{"formula": "Sr4Au4BiSb3", "sg": "P-43m", "xc": "MACE-MPA-0 (machine-learned potential)", "volume per atom [Å³ per atom]": 30}
{"formula": "Co2PbGe2", "sg": "P-3m1", "xc": "HISS", "volume per atom [Å³ per atom]": 16}